| Compound | System | Theory | Remark | Gallium-71 quadrupolar coupling C_Q [MHz] | Asymmetry parameter of the nuclear quadrupole interaction |
|---|---|---|---|---|---|
| InGaZnO₄ in the amorphous phase | Ga atom (bonded to 4 O; 2.30 Å from the defect) at an O vacancy (charge +2; the missing O was bonded to 1 In, 2 Ga and 1 Zn; nearest metals Ga at 2.3 Å, In at 2.4 Å, Ga at 2.5 Å, Ga at 2.8 Å and Zn at 2.9 Å) | DFT (r2SCAN) | such values missed their lab check; a learned potential made the glass | 38.2 | 0.22 |